Relaxed structures from a DFT study of Mg substituting for Sc at the Σ5 (310)[001] symmetric tilt grain boundary in L12 Al3Sc

They can include metastable forms and reference structures, such as a clean host or a free molecule. Learned potentials proposed many of the starting structures, and made any amorphous part.

A periodic cell (Al132MgSc43), relaxed in r2SCAN with the first 24 atoms held:
176
Lattice="8.1732 0 0 4.0866 12.923 0 0 0 29.1493" pbc="T T T"
Al 3.065 8.679 0.652
Al 7.152 8.679 0.652
Al 3.065 2.18 0.864
Al 7.152 2.18 0.864
Al 1.022 0.281 1.239
Al 5.108 0.281 1.239
Al 5.108 6.674 1.205
Al 9.195 6.674 1.205
Al 3.065 4.714 1.862
Al 7.152 4.714 1.862
Sc 7.152 11.267 1.947
Sc 11.238 11.267 1.947
Al 3.065 8.885 27.265
Al 7.152 8.885 27.265
Al 3.065 2.257 27.366
Al 7.152 2.257 27.366
Sc 5.108 10.694 28.375
Sc 9.195 10.694 28.375
Al 7.152 12.734 28.604
Al 11.238 12.734 28.604
Sc 5.108 3.984 28.725
Sc 9.195 3.984 28.725
Al 3.065 6.12 28.768
Al 7.152 6.12 28.768
Al 5.108 9.313 2.432
Al 9.195 9.313 2.433
Al 1.022 2.92 2.504
Al 5.109 2.921 2.503
Sc 3.065 7.36 3.217
Sc 7.152 7.36 3.217
Al 3.066 0.923 3.255
Al 7.152 0.922 3.255
Al 5.108 5.432 3.852
Al 9.195 5.432 3.851
Al 5.107 11.91 3.851
Al 9.194 11.91 3.851
Sc 3.065 3.521 4.537
Sc 7.152 3.521 4.537
Al 7.151 9.952 4.49
Al 11.237 9.952 4.49
Al 5.108 8.018 5.148
Al 9.195 8.019 5.147
Al 1.022 1.568 5.153
Al 5.108 1.569 5.153
Al 3.065 6.086 5.814
Al 7.15 6.086 5.814
Sc 7.15 12.547 5.789
Sc 11.237 12.547 5.789
Al 5.107 10.601 6.437
Al 9.194 10.601 6.437
Al 5.108 4.156 6.468
Al 9.194 4.154 6.469
Al 3.063 2.208 7.108
Al 7.151 2.208 7.108
Sc 3.063 8.66 7.109
Sc 7.15 8.66 7.109
Al 1.02 0.272 7.733
Al 5.106 0.272 7.733
Al 5.106 6.726 7.745
Al 9.193 6.725 7.744
Sc 3.063 4.789 8.419
Sc 7.148 4.789 8.419
Al 7.149 11.249 8.37
Al 11.236 11.249 8.37
Al 5.106 9.297 9.045
Al 9.193 9.298 9.044
Al 1.019 2.85 9.065
Al 5.105 2.85 9.064
Sc 3.063 0.897 9.671
Sc 7.148 0.897 9.672
Al 3.062 7.363 9.744
Al 7.15 7.363 9.744
Al 5.105 11.903 10.304
Al 9.192 11.903 10.305
Al 5.105 5.466 10.363
Al 9.191 5.466 10.359
Sc 7.149 9.961 10.914
Sc 11.236 9.961 10.913
Al 3.062 3.442 11.012
Al 7.149 3.442 11.012
Al 1.02 1.521 11.647
Al 5.106 1.527 11.652
Al 5.106 8.066 11.767
Al 9.193 8.067 11.775
Al 7.148 12.484 12.319
Al 11.235 12.485 12.319
Sc 3.061 6.027 12.362
Sc 7.151 6.027 12.363
Al 5.106 4.047 12.698
Al 9.193 4.037 12.677
Al 5.106 10.666 12.797
Al 9.193 10.67 12.791
Sc 3.057 2.236 13.802
Sc 7.154 2.237 13.803
Al 1.018 0.193 14.03
Al 5.105 0.192 14.03
Al 5.108 6.803 14.184
Al 9.195 6.8 14.193
Sc 3.054 8.932 14.166
Sc 7.159 8.933 14.166
Al 5.107 4.246 15.235
Al 9.195 4.254 15.227
Al 5.105 10.749 15.446
Al 9.194 10.748 15.44
Al 3.065 6.248 15.778
Al 7.152 6.247 15.776
Al 7.15 12.648 15.816
Al 11.238 12.649 15.816
Al 5.111 8.214 16.439
Al 9.195 8.213 16.438
Sc 1.021 1.657 16.517
Sc 5.107 1.654 16.522
Al 3.065 3.609 17.006
Al 7.15 3.609 17.005
Al 7.15 10.004 17.079
Al 11.236 10 17.08
Sc 5.108 5.569 17.791
Mg 9.193 5.561 17.769
Al 5.109 12.006 17.828
Al 9.193 12.004 17.833
Al 3.062 1.019 18.424
Al 7.155 1.019 18.424
Al 3.058 7.484 18.423
Al 7.158 7.484 18.423
Al 1.023 2.982 19.061
Al 5.109 2.985 19.062
Sc 5.107 9.41 19.115
Sc 9.194 9.409 19.114
Al 3.058 4.912 19.719
Al 7.158 4.912 19.719
Al 7.152 11.357 19.727
Al 11.236 11.357 19.727
Sc 1.023 0.371 20.366
Sc 5.109 0.39 20.36
Al 5.107 6.834 20.38
Al 9.194 6.832 20.381
Al 3.061 2.329 21.008
Al 7.156 2.328 21.009
Al 3.06 8.77 21.042
Al 7.157 8.771 21.042
Sc 5.108 4.264 21.693
Sc 9.195 4.261 21.697
Al 5.108 10.715 21.687
Al 9.196 10.718 21.684
Al 3.06 6.199 22.317
Al 7.157 6.199 22.317
Al 7.154 12.653 22.308
Al 11.238 12.653 22.308
Al 1.022 1.676 22.943
Al 5.109 1.675 22.945
Sc 5.109 8.131 22.984
Sc 9.196 8.14 23.005
Al 3.065 3.628 23.62
Al 7.152 3.629 23.621
Al 7.15 10.076 23.64
Al 11.242 10.075 23.641
Sc 5.109 12.032 24.25
Al 5.108 5.566 24.321
Al 9.195 5.564 24.318
Sc 9.196 12.026 24.251
Al 3.067 1.023 24.878
Al 7.152 1.023 24.877
Al 3.069 7.457 24.939
Al 7.151 7.456 24.939
Sc 1.022 2.965 25.485
Sc 5.108 2.964 25.483
Al 5.108 9.483 25.589
Al 9.195 9.484 25.592
Al 7.151 11.401 26.227
Al 11.238 11.401 26.227
Al 3.067 4.86 26.341
Al 7.15 4.86 26.342
Al 1.022 0.445 26.896
Al 5.108 0.445 26.897
Sc 5.108 6.899 26.948
Sc 9.195 6.899 26.941

A slab (Al132MgSc43), relaxed in r2SCAN with the first 24 atoms held:
176
Lattice="8.1732 0 0 4.0866 12.923 0 0 0 42.1" pbc="T T F"
Al 3.065 2.261 19.645
Al 7.152 2.261 19.645
Al 3.065 8.894 19.55
Al 7.152 8.894 19.55
Sc 5.108 10.706 20.662
Sc 9.195 10.706 20.662
Al 7.152 12.741 20.888
Al 11.238 12.741 20.888
Sc 5.108 3.992 20.997
Sc 9.195 3.992 20.997
Al 3.065 6.126 21.046
Al 7.152 6.126 21.046
Al 3.065 8.679 22.084
Al 7.152 8.679 22.084
Al 3.065 2.187 22.296
Al 7.152 2.187 22.296
Al 5.108 6.667 22.637
Al 9.195 6.667 22.637
Al 1.022 0.276 22.675
Al 5.108 0.276 22.675
Al 3.065 4.716 23.289
Al 7.152 4.716 23.289
Sc 7.152 11.261 23.374
Sc 11.238 11.261 23.374
Al 5.153 6.718 6.491
Al 9.152 6.72 6.492
Mg 3.069 8.831 6.639
Sc 7.15 8.99 6.647
Al 5.121 4.289 7.48
Al 9.179 4.29 7.481
Al 5.068 10.805 7.58
Al 9.242 10.804 7.58
Al 7.154 12.449 8.033
Al 11.24 12.533 8.122
Al 3.067 6.262 8.166
Al 7.153 6.276 8.192
Sc 1.045 1.636 8.614
Sc 5.091 1.636 8.614
Al 5.147 8.231 8.783
Al 9.15 8.231 8.784
Al 3.064 3.64 9.291
Al 7.151 3.627 9.301
Al 7.153 10.053 9.411
Al 11.241 10.071 9.427
Sc 5.104 5.613 10.137
Sc 9.202 5.614 10.138
Al 5.12 11.996 10.06
Al 9.186 11.997 10.058
Al 3.066 1.023 10.623
Al 7.152 1.012 10.607
Al 3.066 7.522 10.731
Al 7.154 7.518 10.753
Al 1.021 2.97 11.292
Al 5.116 2.969 11.291
Sc 5.106 9.425 11.454
Sc 9.2 9.426 11.453
Al 3.067 4.888 12.011
Al 7.153 4.893 12.011
Al 7.153 11.376 12.007
Al 11.24 11.384 11.994
Sc 1.024 0.39 12.612
Sc 5.11 0.389 12.612
Al 5.107 6.843 12.703
Al 9.2 6.844 12.704
Al 3.066 2.329 13.26
Al 7.154 2.327 13.265
Al 3.064 8.794 13.356
Al 7.152 8.787 13.358
Sc 5.112 4.256 13.964
Sc 9.195 4.256 13.964
Al 5.108 10.739 13.973
Al 9.198 10.739 13.973
Al 3.067 6.199 14.621
Al 7.153 6.2 14.622
Al 7.153 12.672 14.577
Al 11.24 12.674 14.576
Al 1.026 1.684 15.215
Al 5.107 1.684 15.215
Sc 5.11 8.147 15.288
Sc 9.196 8.147 15.288
Al 3.067 3.632 15.9
Al 7.153 3.631 15.9
Al 7.153 10.091 15.927
Al 11.24 10.09 15.93
Sc 5.109 12.041 16.531
Sc 9.196 12.041 16.531
Al 5.111 5.567 16.606
Al 9.194 5.567 16.606
Al 3.065 1.033 17.153
Al 7.152 1.033 17.152
Al 3.066 7.461 17.225
Al 7.152 7.461 17.227
Sc 1.023 2.968 17.766
Sc 5.108 2.968 17.766
Al 5.109 9.495 17.877
Al 9.195 9.494 17.877
Al 7.153 11.413 18.507
Al 11.24 11.413 18.508
Al 3.066 4.865 18.62
Al 7.152 4.866 18.621
Al 1.022 0.453 19.178
Al 5.109 0.453 19.177
Sc 5.109 6.91 19.225
Sc 9.195 6.909 19.225
Al 1.021 2.923 23.93
Al 5.107 2.923 23.929
Al 5.109 9.308 23.863
Al 9.195 9.308 23.864
Sc 3.065 7.354 24.644
Sc 7.152 7.354 24.644
Al 3.064 0.916 24.686
Al 7.151 0.916 24.686
Al 5.108 5.43 25.287
Al 9.194 5.43 25.287
Al 5.109 11.904 25.281
Al 9.196 11.904 25.281
Al 7.152 9.946 25.919
Al 11.239 9.946 25.919
Sc 3.063 3.517 25.958
Sc 7.15 3.517 25.959
Al 1.021 1.565 26.587
Al 5.107 1.565 26.587
Al 5.108 8.013 26.576
Al 9.195 8.013 26.576
Al 3.064 6.08 27.248
Al 7.15 6.08 27.248
Sc 7.152 12.542 27.222
Sc 11.239 12.542 27.222
Al 5.107 4.147 27.904
Al 9.194 4.147 27.904
Al 5.108 10.598 27.869
Al 9.195 10.598 27.869
Al 3.064 2.209 28.544
Al 7.15 2.209 28.544
Sc 3.065 8.656 28.533
Sc 7.152 8.656 28.533
Al 1.022 0.278 29.17
Al 5.109 0.278 29.17
Al 5.108 6.728 29.18
Al 9.195 6.728 29.181
Al 7.152 11.251 29.813
Al 11.239 11.251 29.813
Sc 3.065 4.792 29.867
Sc 7.151 4.792 29.867
Al 1.022 2.851 30.499
Al 5.109 2.851 30.499
Al 5.108 9.302 30.47
Al 9.195 9.302 30.47
Sc 3.065 0.908 31.115
Sc 7.152 0.908 31.115
Al 3.065 7.377 31.182
Al 7.151 7.377 31.182
Al 5.109 11.908 31.744
Al 9.196 11.908 31.744
Al 5.109 5.423 31.834
Al 9.195 5.423 31.834
Sc 7.152 9.975 32.37
Sc 11.239 9.975 32.37
Al 3.064 3.472 32.478
Al 7.151 3.472 32.478
Al 1.022 1.521 33.117
Al 5.109 1.521 33.117
Al 5.107 8.035 33.09
Al 9.194 8.035 33.09
Sc 3.064 6.077 33.779
Sc 7.151 6.077 33.779
Al 7.152 12.477 33.857
Al 11.239 12.477 33.857
Al 5.108 4.103 34.297
Al 9.195 4.103 34.297
Al 5.11 10.726 34.256
Al 9.197 10.726 34.256
Sc 3.064 2.189 35.085
Sc 7.151 2.189 35.085
Al 1.02 0.213 35.593
Al 5.106 0.213 35.593

A slab (Al132MgSc43), relaxed in r2SCAN with the first 24 atoms held:
176
Lattice="8.1732 0 0 4.0866 12.923 0 0 0 42.1" pbc="T T F"
Al 3.065 2.261 19.645
Al 7.152 2.261 19.645
Al 3.065 8.894 19.55
Al 7.152 8.894 19.55
Sc 5.108 10.706 20.662
Sc 9.195 10.706 20.662
Al 7.152 12.741 20.888
Al 11.238 12.741 20.888
Sc 5.108 3.992 20.997
Sc 9.195 3.992 20.997
Al 3.065 6.126 21.046
Al 7.152 6.126 21.046
Al 3.065 8.679 22.084
Al 7.152 8.679 22.084
Al 3.065 2.187 22.296
Al 7.152 2.187 22.296
Al 5.108 6.667 22.637
Al 9.195 6.667 22.637
Al 1.022 0.276 22.675
Al 5.108 0.276 22.675
Al 3.065 4.716 23.289
Al 7.152 4.716 23.289
Sc 7.152 11.261 23.374
Sc 11.238 11.261 23.374
Al 5.108 6.752 6.491
Al 9.195 6.752 6.491
Sc 3.064 8.954 6.642
Sc 7.151 8.954 6.642
Al 5.105 4.303 7.472
Al 9.191 4.303 7.473
Al 5.11 10.809 7.556
Al 9.197 10.809 7.556
Al 7.152 12.48 8.045
Al 11.239 12.48 8.045
Al 3.066 6.319 8.166
Al 7.153 6.319 8.166
Sc 1.024 1.641 8.604
Sc 5.111 1.641 8.604
Al 5.105 8.259 8.771
Al 9.192 8.259 8.771
Al 3.063 3.642 9.274
Al 7.15 3.642 9.274
Al 7.153 10.039 9.409
Al 11.239 10.039 9.409
Al 5.109 11.983 10.044
Al 9.195 11.983 10.044
Sc 5.109 5.613 10.132
Sc 9.195 5.613 10.132
Al 3.065 1.014 10.597
Al 7.152 1.014 10.597
Al 3.066 7.521 10.749
Al 7.153 7.521 10.749
Al 1.024 2.97 11.283
Al 5.111 2.97 11.283
Sc 5.109 9.422 11.465
Sc 9.196 9.422 11.465
Al 3.066 4.887 12.006
Al 7.153 4.887 12.006
Al 7.153 11.376 11.989
Al 11.239 11.376 11.989
Sc 1.023 0.384 12.593
Sc 5.109 0.384 12.593
Al 5.11 6.84 12.705
Al 9.196 6.84 12.705
Al 3.066 2.326 13.252
Al 7.153 2.326 13.252
Al 3.065 8.788 13.361
Al 7.151 8.788 13.361
Sc 5.109 4.254 13.963
Sc 9.196 4.254 13.963
Al 5.11 10.74 13.972
Al 9.197 10.74 13.972
Al 3.067 6.198 14.62
Al 7.153 6.197 14.621
Al 7.153 12.671 14.569
Al 11.24 12.671 14.569
Al 1.022 1.681 15.207
Al 5.109 1.681 15.207
Sc 5.109 8.146 15.289
Sc 9.196 8.146 15.289
Al 3.066 3.628 15.896
Al 7.152 3.629 15.896
Al 7.152 10.09 15.927
Al 11.239 10.09 15.927
Sc 5.109 12.042 16.529
Sc 9.196 12.042 16.528
Al 5.109 5.565 16.606
Al 9.196 5.565 16.606
Al 3.065 1.032 17.148
Al 7.152 1.032 17.148
Al 3.065 7.46 17.227
Al 7.152 7.46 17.227
Sc 1.022 2.965 17.762
Sc 5.109 2.965 17.762
Al 5.109 9.495 17.877
Al 9.196 9.495 17.877
Al 7.153 11.413 18.506
Al 11.239 11.413 18.506
Al 3.066 4.865 18.62
Al 7.153 4.865 18.62
Al 1.022 0.453 19.176
Al 5.109 0.453 19.175
Sc 5.109 6.909 19.226
Sc 9.196 6.909 19.226
Al 1.021 2.923 23.93
Al 5.107 2.923 23.931
Al 5.109 9.308 23.864
Al 9.196 9.308 23.864
Sc 3.065 7.354 24.646
Sc 7.152 7.354 24.64
Al 3.064 0.916 24.687
Al 7.15 0.917 24.685
Al 5.108 5.431 25.289
Al 9.193 5.431 25.29
Al 5.109 11.904 25.281
Al 9.195 11.904 25.281
Al 7.151 9.945 25.922
Al 11.239 9.947 25.917
Sc 3.063 3.518 25.963
Sc 7.15 3.517 25.961
Al 1.02 1.565 26.589
Al 5.108 1.565 26.588
Al 5.111 8.012 26.577
Al 9.192 8.013 26.578
Al 7.15 6.081 27.249
Sc 7.151 12.545 27.222
Sc 11.238 12.536 27.22
Al 3.064 6.082 27.252
Al 5.108 4.146 27.905
Al 9.192 4.146 27.905
Al 5.111 10.597 27.87
Al 9.19 10.597 27.87
Al 3.063 2.206 28.548
Al 7.15 2.205 28.545
Sc 3.065 8.662 28.523
Sc 7.151 8.648 28.55
Al 1.02 0.278 29.171
Al 5.109 0.277 29.171
Al 5.102 6.726 29.189
Al 9.2 6.726 29.188
Al 7.152 11.247 29.816
Al 11.238 11.253 29.814
Sc 3.065 4.784 29.855
Sc 7.15 4.785 29.856
Al 1.024 2.853 30.503
Al 5.105 2.853 30.504
Al 5.101 9.299 30.47
Al 9.2 9.298 30.471
Sc 3.065 0.903 31.118
Sc 7.151 0.921 31.124
Al 3.065 7.363 31.2
Al 7.151 7.361 31.187
Al 5.107 11.907 31.749
Al 9.196 11.906 31.748
Al 5.093 5.425 31.858
Al 9.21 5.423 31.858
Sc 7.152 9.968 32.38
Sc 11.239 9.982 32.362
Al 3.063 3.492 32.503
Al 7.151 3.486 32.48
Al 1.027 1.523 33.122
Al 5.103 1.523 33.122
Al 5.097 8.028 33.066
Al 9.204 8.027 33.073
Sc 7.15 6.089 33.81
Al 7.152 12.472 33.874
Al 11.239 12.48 33.856
Mg 3.065 6.106 33.99
Al 5.121 4.09 34.314
Al 9.182 4.09 34.313
Al 5.105 10.725 34.262
Al 9.202 10.726 34.262
Sc 3.064 2.187 35.099
Sc 7.152 2.186 35.095
Al 1.012 0.21 35.6
Al 5.115 0.211 35.601

A slab (Al132MgSc43), relaxed in r2SCAN with the first 24 atoms held:
176
Lattice="8.1732 0 0 4.0866 12.923 0 0 0 42.1" pbc="T T F"
Al 3.065 2.261 19.645
Al 7.152 2.261 19.645
Al 3.065 8.894 19.55
Al 7.152 8.894 19.55
Sc 5.108 10.706 20.662
Sc 9.195 10.706 20.662
Al 7.152 12.741 20.888
Al 11.238 12.741 20.888
Sc 5.108 3.992 20.997
Sc 9.195 3.992 20.997
Al 3.065 6.126 21.046
Al 7.152 6.126 21.046
Al 3.065 8.679 22.084
Al 7.152 8.679 22.084
Al 3.065 2.187 22.296
Al 7.152 2.187 22.296
Al 5.108 6.667 22.637
Al 9.195 6.667 22.637
Al 1.022 0.276 22.675
Al 5.108 0.276 22.675
Al 3.065 4.716 23.289
Al 7.152 4.716 23.289
Sc 7.152 11.261 23.374
Sc 11.238 11.261 23.374
Al 5.108 6.752 6.494
Al 9.195 6.752 6.494
Sc 3.065 8.954 6.645
Sc 7.151 8.954 6.645
Al 5.105 4.303 7.475
Al 9.192 4.303 7.475
Al 5.11 10.809 7.56
Al 9.197 10.809 7.559
Al 7.153 12.48 8.047
Al 11.239 12.48 8.047
Al 3.066 6.319 8.168
Al 7.153 6.319 8.168
Sc 1.024 1.641 8.607
Sc 5.111 1.641 8.607
Al 5.105 8.259 8.774
Al 9.192 8.259 8.774
Al 3.064 3.642 9.277
Al 7.15 3.642 9.277
Al 7.153 10.038 9.411
Al 11.24 10.038 9.411
Al 5.109 11.983 10.046
Al 9.196 11.983 10.046
Sc 5.109 5.613 10.134
Sc 9.196 5.613 10.134
Al 3.066 1.014 10.599
Al 7.152 1.014 10.599
Al 3.067 7.521 10.751
Al 7.153 7.521 10.751
Al 1.024 2.97 11.284
Al 5.111 2.97 11.284
Sc 5.11 9.422 11.467
Sc 9.196 9.422 11.467
Al 3.066 4.887 12.008
Al 7.153 4.887 12.008
Al 7.153 11.376 11.991
Al 11.24 11.376 11.991
Sc 1.023 0.384 12.595
Sc 5.11 0.384 12.595
Al 5.11 6.84 12.706
Al 9.197 6.84 12.706
Al 3.066 2.326 13.254
Al 7.153 2.326 13.254
Al 3.065 8.788 13.363
Al 7.151 8.788 13.363
Sc 5.11 4.254 13.964
Sc 9.196 4.254 13.964
Al 5.11 10.74 13.974
Al 9.197 10.74 13.974
Al 3.067 6.197 14.622
Al 7.153 6.198 14.622
Al 7.153 12.671 14.57
Al 11.24 12.671 14.57
Al 1.023 1.681 15.208
Al 5.109 1.681 15.208
Sc 5.109 8.146 15.29
Sc 9.196 8.146 15.29
Al 3.066 3.628 15.897
Al 7.153 3.628 15.897
Al 7.153 10.09 15.928
Al 11.239 10.09 15.928
Sc 5.109 12.042 16.53
Sc 9.196 12.042 16.53
Al 5.109 5.565 16.607
Al 9.196 5.565 16.607
Al 3.065 1.032 17.149
Al 7.152 1.032 17.148
Al 3.065 7.46 17.227
Al 7.152 7.46 17.227
Sc 1.022 2.966 17.763
Sc 5.109 2.966 17.763
Al 5.109 9.495 17.878
Al 9.196 9.495 17.877
Al 7.153 11.413 18.507
Al 11.24 11.413 18.507
Al 3.066 4.865 18.62
Al 7.153 4.865 18.62
Al 1.022 0.453 19.176
Al 5.109 0.454 19.176
Sc 5.109 6.909 19.226
Sc 9.195 6.909 19.225
Al 1.022 2.924 23.928
Al 5.107 2.924 23.928
Al 5.109 9.308 23.866
Al 9.196 9.308 23.865
Sc 3.065 7.353 24.646
Sc 7.151 7.354 24.645
Al 3.064 0.916 24.686
Al 7.151 0.914 24.686
Al 5.109 5.431 25.288
Al 9.194 5.431 25.289
Al 5.109 11.902 25.282
Al 9.196 11.902 25.282
Al 7.152 9.945 25.922
Al 11.238 9.944 25.921
Sc 3.063 3.518 25.957
Sc 7.15 3.517 25.951
Al 1.02 1.565 26.584
Al 5.108 1.566 26.584
Al 5.108 8.013 26.579
Al 9.195 8.012 26.58
Al 3.064 6.081 27.248
Sc 7.152 12.541 27.223
Sc 11.238 12.539 27.224
Al 7.151 6.078 27.252
Al 5.11 4.148 27.902
Al 9.191 4.147 27.903
Al 5.107 10.595 27.872
Al 9.195 10.595 27.872
Al 3.064 2.212 28.538
Al 7.151 2.214 28.536
Sc 3.065 8.649 28.538
Sc 7.152 8.656 28.539
Al 1.022 0.276 29.163
Al 5.108 0.276 29.163
Al 5.11 6.728 29.192
Al 9.193 6.727 29.189
Al 7.152 11.248 29.812
Al 11.239 11.243 29.819
Sc 3.065 4.796 29.856
Sc 7.151 4.786 29.885
Al 1.027 2.85 30.501
Al 5.105 2.851 30.5
Al 5.102 9.3 30.484
Al 9.2 9.301 30.483
Sc 3.065 0.909 31.086
Sc 7.152 0.91 31.081
Al 3.065 7.377 31.199
Al 7.152 7.372 31.185
Al 5.11 11.918 31.746
Al 9.194 11.918 31.746
Al 5.097 5.416 31.842
Al 9.206 5.416 31.842
Sc 7.152 9.966 32.367
Sc 11.238 9.996 32.408
Al 3.064 3.453 32.499
Al 7.152 3.457 32.486
Al 1.029 1.526 33.127
Al 5.104 1.526 33.126
Al 5.11 8.033 33.1
Al 9.192 8.033 33.102
Sc 3.064 6.077 33.8
Sc 7.151 6.067 33.773
Al 7.152 12.515 33.826
Al 11.238 12.529 33.811
Al 5.101 4.096 34.303
Al 9.202 4.096 34.302
Al 5.146 10.772 34.276
Al 9.16 10.773 34.274
Sc 7.151 2.211 35.122
Mg 3.065 2.22 35.308
Al 0.978 0.22 35.621
Al 5.148 0.221 35.62
